Simulation summary

With HSE06 on r²SCAN geometries, we obtain for an O atom (bonded to 3 In; 3.54 Å from the defect) at an O vacancy (charge +2; the missing O was bonded to 1 In, 1 Ga and 2 Zn; nearest metals Zn at 2.0 Å, Zn at 2.3 Å, In at 2.6 Å, Ga at 2.6 Å and In at 3.3 Å) in a-In–Ga–Zn–O with cation ratio In:Ga:Zn = 3:1:2 (remark: such values missed their lab check; a learned potential made the glass) a nuclear quadrupole coupling constant C_Q of ¹⁷O of 4.91 MHz. With detailed balance with unit sticking on optB88-vdW//rev-vdW-DF2, we obtain for CH3CH(CH3)CH3 adsorbed on CsCl-type RuSi(110) with Ru/Si termination (remark: the same calculation in rev-vdW-DF2 missed its lab check on binding energies) a log10 k_des (s⁻¹) at 200 °C of 9.8, a log10 k_des (s⁻¹) at 300 °C of 10.7 and a log10 k_des (s⁻¹) at 400 °C of 11.4. With optB88-vdW//rev-vdW-DF2, we obtain for BN on the Al/Ni-terminated (110) surface of NiAl (remark: the same calculation in rev-vdW-DF2 missed its lab check) an energy of formation from BH3(g), NH3(g) and H2(g) of -0.64 eV. Calculations on an In atom (bonded to 6 O; 3.55 Å from the defect) at an O vacancy holding one H (charge -1; as H on metal; the missing O was bonded to 2 In, 1 Ga and 1 Zn; nearest metals Ga at 1.8 Å, Zn at 1.9 Å, In at 2.3 Å, In at 3.5 Å and In at 3.6 Å) in InGaZnO4 (amorphous, quench rate = 270 K/ps) with HSE06 on r²SCAN geometries (remark: such values missed their lab check, which had only other elements; a learned potential made the glass; metals trap two of the electrons, and in HSE06 such forms are almost never as stable as charge +1; includes a lasting rearrangement of the glass) yield a ¹¹⁵In nuclear quadrupole coupling constant (C_Q) of 119 MHz. Calculations on a H interstitial in monoclinic HfO2 (net spin moment: 1 μB for charge 0, 0 μB for charge -1) with HISS (remark: one charge is never the lowest (negative U); one vibration describes it poorly; the host also self-traps holes; such barriers missed their lab check, and real ones can be far lower) yield a classical activation energy for hole capture at charge -1, from the CC diagram of 0.54 eV and an activation barrier for capture of a hole at charge -1, Marcus model of 0.21 eV. Calculations on gaseous AuCl2 (name: gold dichloride) with ωB97M-V//ωB97X-D3(BJ) yield a ΔE for anion relaxation from the neutral equilibrium structure of -0.14 eV. With r²SCAN-D4//ωB97X-D3(BJ), we obtain for the splitting of a free BOF molecule into neutral BO and F fragments (remark: not checked against measurements) a bond dissociation energy at 0 K of 6.76 eV. With LDA, we obtain for Ti-site-substituted SrTiO3 in the perovskite structure (5 Sn per 8 f.u.) (one quasirandom arrangement, vanishing stress tensor, sp. gr. P1, pseudocubic directions labeled so that a ≤ b ≤ c) (remark: not checked against measurements; the cell is polar, so this may be a frozen ferroelectric's response; omits the quantum motion that keeps real SrTiO3 non-polar; includes local shifts around the defects) a point-charge polarization with formal ionic charges of 4.2 μC cm⁻². With rev-vdW-DF2//r²SCAN+rVV10, we obtain for the reaction [C4H9S]* + Ru(tmm)(CO)3 → [C4H9S]Ru(tmm)(CO)2* + CO (Ru(tmm)(CO)3 = tricarbonyl(trimethylenemethane)ruthenium) at a full inhibitor layer of butanethiol (bound by BuSH → C4H9S* + ½ H2; 5.7 per nm²), less one molecule per cell, on bare Ru(0001) (1.57 nm² cell) (remark: not checked against measurements; from a constrained structure, not a true saddle; the true top may be higher) an E_TS relative to the separated reactants of 1.46 eV and an activation energy from the adsorbed state of 1.92 eV. Calculations on heavily cadmium-doped GaAs (F-43m, 1.4×10²¹ dopant atoms/cm³ on 6.25% of the gallium sites) (periodically doped with neutral impurities, r2SCAN cell parameters from before doping, excluding SOC) with r2SCAN (remark: not checked against measurements) yield an rms hole–impurity matrix element times supercell volume at momentum transfer 0.78 Å⁻¹, 0.29 eV from the band edge of 93 eV Å³. With BEEF-vdW on rev-vdW-DF2 geometries, we obtain for an ordered monolayer of the phosphonic acid C6H7O3P (R-PO(OH)2 → RPO3H* + ½ H2, R = phenyl) on clean copper (100) surface (remark: not checked against measurements; a small difference, which magnifies errors) a ΔE per added molecule (3.94 → 4.51 molecules/nm², ΔE < 0 favorable) of -0.5 eV. With r²SCAN+rVV10//rev-vdW-DF2, we obtain for W(CH3)5 adsorbed on W(110) (remark: the same calculation in rev-vdW-DF2 missed its lab check; some starts fell apart, so it may be short-lived) a formation energy relative to W(s), CH4(g) and H2(g) of 2.15 eV. Calculations on the gas-phase ion-pair formation e⁻ + MnBr(CO)5 → Mn(CO)5⁺ + Br⁻ + e⁻ with PBE0-D3(BJ)//ωB97X-D3(BJ) (remark: not checked against measurements) yield a thermodynamic threshold (T = 0 K) of 6.98 eV. With r2SCAN, we obtain for Zn/O co-substituted wurtzite AlN (8.33% of cation sites Zn, 8.33% of anion sites O) (single-domain, fully relaxed Al44Zn4N44O4 supercell, one special quasi-random structure) (remark: not checked against measurements) a piezoelectric tensor element e33 of 1.40 C/m², a piezoelectric tensor element e31 of -0.53 C/m², a piezoelectric tensor element e15 of -0.30 C/m² and an e31,eff of a substrate-clamped thin film of -0.93 C/m². With PBEsol, we obtain for Mg2Ga (P-62c) (r2SCAN structure) a v_F (Fermi-surface average) of 7.14 ×10⁵ m/s. With r²SCAN+rVV10, we obtain for Cl-covered Mo(110) at a coverage of 7.2 Cl atoms/nm², starting from the clean surface (0.84 nm² supercell) (remark: this method missed its lab check on level shifts) a work function Φ of 4.56 eV and a work-function difference, modified minus unmodified surface of -0.10 eV. Calculations on the etch step (*Ge)2(*GeH)SiH + H(g) → (*Ge)2SiH2 + *GeH• (H• breaking the Si-Ge dimer bond, from the Si side; Ge in place of three of the site's Si neighbours) on (2×1) Si(100) with H on every dimer atom, one each (1.18 nm² supercell) with r²SCAN+rVV10 yield a zero-point energy correction to the reaction energy, from separated reactants to product of 0.18 eV. Calculations on the reaction O-H* + MoO2Cl2 → O-MoO2Cl* + HCl at a full inhibitor layer of 1,3-diisopropylimidazol-2-ylidene (bound by IiPr + H* → C9H17N2*; 0.7 per nm²) on a-SiO2 (4.1 OH/nm²) (1.45 nm² surface unit cell, gas-phase pressure of 10 Pa) with transition-state theory on r²SCAN+rVV10 (remark: not checked against measurements; from a constrained structure, not a true saddle; one patch of a glass that a learned potential made; the slab has a lower form; with estimated vibrations) yield a base-10 logarithm of the per-site net rate in s⁻¹ at 250 °C, assuming no competing reactions of 3.9, a base-10 logarithm of the per-site net rate in s⁻¹ at 400 °C, assuming no competing reactions of 3.9 and a base-10 logarithm of the per-site net rate in s⁻¹ at 550 °C, assuming no competing reactions of 3.4. Calculations on perovskite BaTiO3 with 2 Nb for Ti and 1 Ba vacancy in 8 formula units (lowest arrangement found, stress-free, space group Cm, pseudocubic axes a ≤ b ≤ c) with r²SCAN+rVV10 (remark: not checked against measurements) yield a unit-cell dimension a of 4.008 Å, a b of 4.008 Å, a cell parameter along the c axis of 4.011 Å, a volume per formula unit of 64.44 Å³, an average bond angle at the anions bridging octahedra of 173.7 deg and a maximum absolute deviation of the lattice angles α, β, γ from 90° of 0.2 deg. Calculations on the La_Ta substitution in the TiN(001)/amorphous Ta2O5/TiN(001) sandwich containing 5.2 extra O per nm² (in amorphous Ta2O5, 10.3 Å from the outermost electrode layer at interface 1, site with 7 O nearest neighbours, areal density 8.6×10¹³ cm⁻²) with LAK (remark: one site in one model; includes a wider rearrangement of the stack; a lone defect's would differ; not checked against measurements) yield a formation energy at the electrode's Fermi level (against double hcp La and bcc Ta) of -0.58 eV. With r²SCAN+rVV10, we obtain for HfBr4 adsorbed on bare Co(0001) (coverage 1.19 per nm², intact) (remark: this method missed its lab check) a ΔE_ads (negative means binding) of -2.90 eV. With LDA on r²SCAN+rVV10 geometries, we obtain for a free-standing (110) slab of monoclinic (P21/c) ZrO2 with 8 cation layers (-1.5% equibiaxial strain, adsorbate-free) (remark: not checked against measurements) a surface energy (mean of both faces, relative to the equally strained crystal) of 1.6 J/m2, an excess energy over the strain-free bulk monoclinic polymorph (P21/c) of 470.9 meV per cation, an energy of the equally strained parent crystal relative to the unstrained bulk monoclinic (P21/c) phase of -3.5 meV per cation and a vacuum-level difference ΔE_vac between the two sides (absolute value) of 0.00 eV. Calculations on an O atom (bonded to 2 Ga and 1 Zn; 3.92 Å from the defect) at an O vacancy (charge 0; the missing O was bonded to 3 Ga; nearest metals Ga at 1.4 Å, Ga at 1.6 Å, Ga at 2.3 Å, Ga at 3.4 Å and Zn at 3.4 Å) in gallium zinc oxide (amorphous, 2 Ga per 1 Zn) with LAK on r²SCAN geometries (remark: such values missed their lab check; a learned potential made the glass) yield a nuclear quadrupole coupling constant C_Q of ¹⁷O of 5.73 MHz. With PBE0-D3(BJ), we obtain for the gas-phase reaction [ScH3]2 → 2 ScH3 (remark: not checked against measurements) a ΔH_298K of dissociation of 270.3 kJ/mol and a ΔS(298 K, 1 bar) for the reaction of 184 J/(mol K). Calculations on oxygen-vacancy–fluorine complex near the interface of an amorphous HfO2 film on amorphous InGaZnO4 (z = 0.8 Å into amorphous InGaZnO4, with z = 0 at interface 1) with HSE06 (remark: one site in one model) yield a total spin magnetisation in charge state +1 of 0.00 μ_B, a length of the shortest bond formed by the F atom, with Zn, charge state +1 of 2.004 Å and an IAO charge on the fluorine atom (q = +1) of -0.60 e. With PBE0-D3(BJ) on r²SCAN+rVV10 geometries, we obtain for the reaction Ti-O + H2 → Ti-H + H-O of one molecule with one Ti-O bond in a-TiO2 (attack on the Ti of an TiO6 unit at one 1.83 Å bond chosen for a low saddle point, leaving O shared by 2 Ti with a bridging angle of 146°) (remark: the same calculation in r2SCAN+rVV10 missed its lab check on reaction energies; a learned potential made the glass; other bonds change too; the search is unsure in glasses with a metal; reducing the cations instead may be far more favourable; the attacked bond doesn't fully break) a reaction energy relative to the gas-phase molecule and the pristine glass (negative = exothermic) of 0.59 eV. Calculations on the gas-phase DEA reaction IrH(PF3) + e⁻ → Ir(PF3) + H⁻ with r²SCAN-D4//ωB97X-D3(BJ) (remark: not checked against measurements; includes a large, rough spin-orbit shift) yield a thermodynamic threshold (T = 0 K) of 2.13 eV. Calculations on the gas-phase reaction Fe(OAc)2 → Fe(OAc) + OAc with a collision-limit estimate on r²SCAN-D4//PBE0-D3(BJ) (remark: not checked against measurements; the functionals disagree widely; a ground state's spin is unsure) yield a log10 of an upper bound on the high-pressure rate constant in s⁻¹ at 200 °C of -28.9, a log10 of an upper bound on the high-pressure rate constant in s⁻¹ at 300 °C of -20.5 and a log10 of an upper bound on the high-pressure rate constant in s⁻¹ at 400 °C of -14.6. With r2SCAN, we obtain for an O vacancy near the interface of amorphous HfO2 on amorphous InGa3Zn2O8 (2.6 Å into the amorphous InGa3Zn2O8 from interface 2, total charge +1, reaction: H in the O vacancy → the vacancy + H on a nearby anion) (remark: one path at one site in one model; not checked against measurements) a forward energy barrier of 1.48 eV. With ωB97M-V//ωB97X-D3(BJ), we obtain for the gas-phase dissociation Mg(thd)2⁻ → Mg(thd) + thd⁻ (thd: 2,2,6,6-tetramethyl-3,5-heptanedionato) (remark: not checked against measurements) a ΔE of dissociation at 0 K of 2.95 eV. Calculations on a free-standing (100) film of 8 cation layers cut from polar orthorhombic (Pca21) Hf0.5Zr0.5O2 (polar axis c, Hf and Zr in alternate planes, with 2 × (O replaced by 2 F) on each face per 26 Å² cell) with HSE06 on r²SCAN+rVV10 geometries (remark: not checked against measurements; the k-mesh can miss a band edge) yield an ionization energy at the positive polar face of 10.22 eV, an ionisation energy at the polarisation's negative face of 10.45 eV, an electron affinity of the positive polar surface of 4.64 eV, an electron affinity of the negative polar surface of 4.87 eV and a calculated bandgap energy (counting any surface states) of 5.6 eV. With scalar-relativistic r²SCAN, we obtain for a free pair of neutral neon and gold atoms (lowest-lying state found, unrestricted orbitals) a mean-square total spin ⟨S²⟩ at a distance of 0.6 Å of 0.75, a mean-square total spin ⟨S²⟩ at a distance of 0.7 Å of 0.95, a mean-square total spin ⟨S²⟩ at a distance of 0.8 Å of 0.76, a mean-square total spin ⟨S²⟩ at a distance of 0.9 Å of 0.76, a mean-square total spin ⟨S²⟩ at a distance of 1 Å of 0.76 and a mean-square total spin ⟨S²⟩ at a distance of 1.1 Å of 0.75.